Q: What does r²SCAN+rVV10 give for C10H8Br2Fe in P21?
A: The elastic stiffness constant C11 is 18.3 GPa, the elastic stiffness constant C12 is 8.6 GPa, the elastic stiffness constant C13 is 5.0 GPa, the elastic stiffness constant C22 is 19.6 GPa, the elastic stiffness constant C23 is 10.1 GPa and the elastic stiffness constant C33 is 21.3 GPa.

Task: estimate the r2SCAN result for Ba2RhPt3Ga4 in P-4m2.
Answer: Drude plasma frequency 3.63 eV, rms Fermi velocity ⟨v_F²⟩^(1/2) 5.22 ×10⁵ m/s, ρλ 20.5 ×10⁻¹⁶ Ω m², smallest intraband plasma frequency 2.77 eV, maximum plasma energy ħω_p 3.98 eV and figure of merit ρλ along the optimal transport axis 16.5 ×10⁻¹⁶ Ω m²

Q: What does r2SCAN give for In3Ag8Y in P3m1?
A: The unscreened plasma energy of the conduction electrons is 3.70 eV, the unscreened plasma energy (minimum over polarisation directions) is 3.63 eV, the lowest plasmon energy is 9.38 eV, the −ε_1/ε_2 at 633 nm is 1.2, the percentage of solar radiation absorbed by an opaque slab is 23 % and the visible light transmittance of a 10 nm film is 23 %.

Q: What does r²SCAN+rVV10 give for PuNa2SbSe4 in P2/m?
A: The Se 4p PDOS per atom integrated over occupied states is 4.7 and the centroid of the occupied Se 4p PDOS (E_VBM = 0) is -2.57 eV.